First-principles data

1. MnCrCl4 (space group Fdd2): r2SCAN+U+rVV10 formation energy -1.47 eV per atom
2. NaAl3Te5 (space group P1, triclinic): HSEsol formation energy -0.63 eV per atom